DFT results

[HISS] oxygen vacancy with incorporated chlorine near the interface between amorphous SiO2 and the amorphous InGaZnO4 beneath it, 0.8 Å into the amorphous InGaZnO4 from interface 1 (remark: one site in one model; not checked against measurements): binding energy of Cl relative to a free Cl atom (positive if bound), charge state +1 before and after binding = 4.44 eV
[r2SCAN+rVV10//rev-vdW-DF2] CCHCH(O)CHCC* → CCHCH(O)CCC* + H* on Ru(10-11) (remark: the same calculation in rev-vdW-DF2 missed its lab check): transition-state energy relative to the adsorbed reactant = 1.54 eV
[rev-vdW-DF2] dissociation of SiCl2N(CH3)2* into SiClN(CH3)2* and Cl* on the Si-terminated TiSi(210) surface (lattice parameters b < c < a) (remark: this method missed its lab check): transition-state energy relative to the adsorbed reactant = 0.03 eV
[r2SCAN meta-GGA] VN (P-6m2), Al substituting for N (remark: not checked against measurements; a structure wasn't relaxed in its final electronic state): defect formation energy of dissolved Al, chemical potentials set by bulk Al and N2 = 9.79 eV
[PBE0-D3(BJ)//ωB97X-D3(BJ)] dissociative ionization of gaseous FeI2(CO)4 into FeI(CO)4 + I⁺ + 2 e⁻ by electron impact (remark: not checked against measurements; includes a large, rough spin-orbit shift): thermochemical threshold at 0 K = 11.95 eV
[B2GP-PLYP-D3(BJ)//ωB97X-D3(BJ)] gas-phase dissociative electron attachment e⁻ + borazine → H5B3N3 (SMILES [B]1NBNBN1) + H⁻ (remark: not checked against measurements): thermochemical threshold at 0 K = 4.02 eV
[DFT (PBEsol)] aluminum solute at the Σ11[1-10](332) symmetrical tilt grain boundary in face-centered cubic copper, one solute atom per 1.20 nm² (remark: only its sign in r2SCAN was checked against measurements): Rice-Wang strengthening energy per solute atom (positive = strengthening, negative = embrittling), solute left at its as-cleaved site = -0.01 eV
[B2GP-PLYP-D3(BJ)//ωB97X-D3(BJ)] gaseous LaCl3(SMe2), name: trichloro(dimethyl sulfide)lanthanum (remark: not checked against measurements): first vertical ionization energy = 10.33 eV, AIE = 8.92 eV, vertical electron affinity (VEA) = 0.25 eV, adiabatic electron affinity = 0.78 eV, anion vertical electron detachment energy (VEDE) = 1.21 eV
[HSE06 on r2SCAN geometries] Zr-doped SnO2 (P42/mnm, 6.25% of Sn sites substituted, 1.7×10²¹ cm⁻³), periodic array of neutral dopants, at the undoped r2SCAN lattice, no spin-orbit coupling (remark: not checked against measurements): no. of free carriers per dopant (host conduction or valence band) = 0.00, calculated intrinsic band gap of the host material = 2.827 eV, calculated occupied–unoccupied gap of the doped cell on the sampled k-grid = 3.103 eV
[scalar-relativistic LDA] free pair of neutral oxygen and tantalum atoms, lowest electronic state found, classical scattering by the repulsive part of the potential, by centre-of-mass energy (remark: not checked against measurements): momentum-transfer cross section at 100 eV = 2.66 Å², momentum-transfer cross section at 300 eV = 1.70 Å², momentum-transfer cross section at 1000 eV = 0.904 Å², momentum-transfer cross section at 3000 eV = 0.441 Å²
[r2SCAN meta-GGA] interstitial H in amorphous InGaZnO4 (cooled at 3 K/ps), 168-atom sample no. 4 (remark: a learned potential made the glass; not checked against measurements; the RPA puts such levels lower in energy): (+1/-1) CTL below the CBM (minimum-energy site for each charge, hydridic H only at -1) = -1.10 eV
[transition-state theory on optB88-vdW//r2SCAN+rVV10] bare W(110) slab, reaction Hf(NO3)4 → HfN4O12* (with its ring open) at a full inhibitor layer of bis(dimethylamino)dimethylsilane (bound by SiMe2(NMe2)2 → SiC4H12N* + C2H6N*; 1.3 per nm²), 1.48 nm² cell, gas at 10 Pa (remark: not checked against measurements; a product has no bond to the surface, and might desorb; other bonds change too; the adsorbed precursor is ionized, so this holds only at about one per cell; with estimated vibrations): log10(r_net / s⁻¹) per site at 150 °C, competing reactions neglected = 4.1, log10(r_net / s⁻¹) per site at 250 °C, competing reactions neglected = 4.0, log10(r_net / s⁻¹) per site at 350 °C, competing reactions neglected = 4.0
[r2SCAN+rVV10] amorphous Al2O3 with 7.2 OH per nm², reaction O-H* + WF6 → O-WF5* + HF at a full inhibitor layer of acetic acid (bound by AcOH + OH* → C2H3O2* + H2O; 5.4 per nm²), 1.11 nm² cell (remark: not checked against measurements; one patch of a glass that a learned potential made; the reference layer relaxed to a lower form; the slab has a lower form): ΔE, separated reactants → separated products = 1.20 eV
[rev-vdW-DF2] CH2NH on a NiSi(010) surface terminated by both Ni and Si atoms (indexed with b < a < c): nearest surface Si distance from adsorbate C = 1.93 Å, nearest surface Si distance from adsorbate N = 1.79 Å, nearest surface Ni distance from adsorbate N = 2.17 Å, carbon–hydrogen bond length in the adsorbate = 1.10 Å, carbon–nitrogen bond length in the adsorbate = 1.47 Å, nitrogen–hydrogen bond length in the adsorbate = 1.02 Å
[B2GP-PLYP-D3(BJ)//ωB97X-D3(BJ)] I-atom loss on electron ionization of gaseous BOI (products: BO⁺ + I + 2 e⁻) (remark: not checked against measurements): thermochemical threshold at 0 K = 16.64 eV
[r2SCAN+rVV10 + SOC] substitutional CH on the S site in freestanding single-layer 1T-SnS2 (remark: one charge is never the lowest in HSE06 (negative U); such values missed their lab check): (+1/0) defect level above the top of the valence band = 0.80 eV, (+1/0) defect level below the bottom of the conduction band = 1.15 eV, (+1/0) transition level referenced to vacuum = -6.31 eV, (0/-1) defect level above the top of the valence band = 0.76 eV, (0/-1) defect level below the bottom of the conduction band = 1.20 eV, (0/-1) transition level referenced to vacuum = -6.35 eV
[r2SCAN+rVV10] a 5-layer stack of BN in Ab Ba Ab Ba Ab stacking, sites lettered from the bottom, anions in capitals: in-plane lattice parameter a constrained to the monolayer value = 2.498 Å
[DD-r2SCAN] zinc-blende GaP (F-43m), Au on Ga's site, net spin 1 μB at charge -1 and 0 μB at charge -2: mass-weighted lattice relaxation ΔQ between the -1 and -2 charge states = 2.01 amu^½ Å, peak atomic displacement for the -1/-2 charge-state pair = 0.07 Å
[ωB97M-V//r2SCAN+rVV10] fivefold-coordinated site on the α-AlF3 (01-12) surface, reaction Al(acac)* + F* + Hacac(g) → Al(acac)2* + HF(g) at a top Al atom (originally bonded to 5 F), 1.92 nm² cell (remark: not checked against measurements; a state may be metastable): ΔE_uptake of the ligand = 0.17 eV
[r2SCAN-D4//ωB97X-D3(BJ)] gaseous CuCp(C2Me2), name: (2-butyne)(cyclopentadienyl)copper (remark: not checked against measurements; the ion is at best metastable): anion vertical electron detachment energy (VEDE) = 2.09 eV
[ωB97M-V/SMD//B3LYP-D4] aqueous cleavage of the Si-As bond of Si(OH)3-AsH2 (a cluster model of arsenic-doped silicon) by HF, 3 further explicit waters, etchant at 1 mol/L, associative path (remark: this method missed its lab check): gas-phase electronic contribution to the activation free energy at 25 °C = -19.8 kJ/mol, continuum solvation correction ΔΔG_solv to the free-energy barrier at 25 °C = 16.9 kJ/mol, ΔZPVE term in ΔG‡ (25 °C) = 9.2 kJ/mol, thermal enthalpy term ΔH‡_therm of the Gibbs energy of activation at 25 °C = -1.9 kJ/mol, -TΔS term in the Gibbs free energy barrier at 25 °C = 54.2 kJ/mol
[HSE06 on r2SCAN geometries] ZnSe (F-43m), coherent twin boundary on (111), a rotation twin, under 3% tensile strain along the plane's normal, counting the work against that constant stress: fault-induced potential step ΔV (electron potential energy), crossing towards the cation face = 0.007 eV
[LAK + Landauer transport] Nb(110)–Rh(111) contact (bcc Nb, fcc Rh), listed from the bottom up, matched at 9:11 surface cells, strained by up to 0.3%, each crystal's close-packed rows turned from the last one's by 5° (remark: the same calculation in r2SCAN missed its lab check; an idealized interface): specific resistance (resistance × area) = 0.832 fΩ m², average reflection probability R for electrons incident from the lower Nb side = 59.1 %, mean electron reflection probability for incidence from the upper Rh = 66.2 %, Landauer conductance per unit cross-sectional area = 0.7532 ×10¹⁵ S/m²
[r2SCAN meta-GGA] amorphous In-Ga-Zn oxide (In:Ga:Zn = 1:2:1), Ga atom (bonded to 5 O; 3.32 Å from the defect) at interstitial H (charge +1; as a hydroxyl; nearest metals Ga at 2.5 Å, Ga at 2.5 Å, In at 2.6 Å, Ga at 2.9 Å and Ga at 3.3 Å) (remark: such values missed their lab check; a learned potential made the glass): quadrupole interaction constant C_Q of the ⁷¹Ga nucleus = 8.5 MHz, ηQ = 0.41
[r2SCAN meta-GGA] amorphous mixed oxide of indium, gallium and zinc in the atomic proportions 1:1:2, Ga atom (with a share of the trapped electrons; neighbours O at 1.87, 1.88 and 1.89 Å; nearest metal Ga at 2.55 Å; 1.83 Å from the defect) at an O vacancy (charge 0; the missing O was bonded to 2 Ga and 1 Zn; nearest metals Ga at 1.5 Å, Ga at 1.8 Å, Ga at 3.2 Å, Zn at 3.3 Å and Zn at 3.4 Å) (remark: a learned potential made the glass; includes a lasting rearrangement of the glass): number of s electrons gained within the atom's sphere on introducing the defect = 0.07
[RPBE + defect scattering theory] Al3Ta (I4/mmm), D022 structure (remark: not checked against measurements; only the initial slope, as a whole at.% may add far less; may not be converged with the cell's size; spin-orbit coupling would change it): residual resistivity per at.% excess Ta in the dilute limit, with Ta_Al antisites at the 2b Al site = 85.0 μΩ·cm
[HSE06 hybrid DFT] cubic BAs (F-43m), Fe on B's site, neutral, 1 unpaired electron (remark: rough, as its spin state depends on the k-points): Fe-As bond length (4 nearest As atoms) = 2.23 Å, harmonic iron–arsenic stretch constant for the 4 closest arsenic atoms = 12.0 eV/Å²
[r2SCAN + harmonic transition-state theory] near-interface V_N, Si3N4 on the polar faces of GaN, 6.0 Å into the GaN from interface 2, the N face, (000-1), of GaN against Si3N4, total charge +2, reaction: H in the N vacancy → the vacancy + H on a nearby anion (remark: one path at one site in one model; only H's modes are counted; no tunnelling; not checked against measurements): forward H/D kinetic isotope effect at 125 °C = 1.1, forward H/D kinetic isotope effect at 400 °C = 1.2
[HSE06 on r2SCAN+rVV10 geometries] 180° domain wall on (010) in ferroelectric orthorhombic Pca2_1 HfO2 with Y substituted for Hf at the wall, with the tetragonal pattern reversed and the polar layers in register, which is locally Pbca, at +1% biaxial strain across the polar axis, charge -1, defect at (0, 0, 0) of the non-polar parent's cell, one defect per 53 Å² of wall (remark: not checked against measurements; uncorrected for its images' field, which can attract the wall): domain-wall binding energy of the defect (positive = bound) = 0.052 eV, unsigned energy difference of the defect between the two domains = 0.000 eV
[rev-vdW-DF2] substitutional F atom in the top layer of Al(111), F relaxes off the site (remark: this method missed its lab check on pure metals): reaction energy for substituting F for Al, consuming HF(g) and yielding ½ H2(g) and Al(s) = -1.36 eV, seg. energy (ref. like site at depth 4.7 Å, negative favors this site) = -1.39 eV
[HSE06 hybrid DFT] N on O's site in amorphous In2O3, mean over 8 sites with 4 In around the replaced O (remark: a learned potential made the glass; not checked against measurements, and a related check on crystals missed; a single hole may be bound too weakly): effective electron correlation energy (U) = -0.47 eV
[r2SCAN meta-GGA] Al3Sc (Pm-3m), Co on Al's site at the superlattice intrinsic stacking fault on (111), with a shift of 1/3[-1-12]: distance between cobalt and its closest atom, for Co on the site nearest the fault plane = 2.691 Å, Bader charge on Co in the bulk-like region far from the fault = -0.96 e, nearest-neighbor distance of Co far from the fault = 2.772 Å, V_rel (far from the fault) = -5.0 Å^3